a-SiO$_{2}$ (4.1 OH/nm²), reaction PhSH → SPh* + H* (by S-H scission, opening one of the surface's Si-O bonds; PhSH = benzenethiol), 1.45 nm² cell, gas at 10 Pa; transition-state theory on r²SCAN+rVV10 (remark: this method missed its lab check on sticking probabilities; one patch of a glass that a learned potential made; the product can fall back, so it assumes a further step that takes 1 s; the slab has a lower form; with estimated vibrations); log₁₀ of the net reaction rate per surface site (s⁻¹) at 150 °C, side reactions ignored -16.8; log₁₀ of the net reaction rate per surface site (s⁻¹) at 250 °C, side reactions ignored -16.5; log₁₀ of the net reaction rate per surface site (s⁻¹) at 350 °C, side reactions ignored -16.3; log₁₀ of the net reaction rate per surface site (s⁻¹) at 450 °C, side reactions ignored -16.2
OH/NH-covered β-Si$_{3}$N$_{4}$(0001), with 6.0 OH nm⁻² and 6.0 NH nm⁻², reaction O-H* + HfCp(OMe)3 → O-Hf(C5H5)(OMe)2* + MeOH (HfCp(OMe)3 = (cyclopentadienyl)trimethoxohafnium), 1.50 nm² cell, gas at 10 Pa; transition-state theory on optB88-vdW//r²SCAN+rVV10 (remark: r2SCAN+rVV10 missed its lab check on sticking probabilities; the slab has a lower form); log₁₀ of the net reaction rate per surface site (s⁻¹) at 150 °C, side reactions ignored 4.1; log₁₀ of the net reaction rate per surface site (s⁻¹) at 250 °C, side reactions ignored 4.1; log₁₀ of the net reaction rate per surface site (s⁻¹) at 350 °C, side reactions ignored 3.5; log₁₀ of the net reaction rate per surface site (s⁻¹) at 450 °C, side reactions ignored 2.5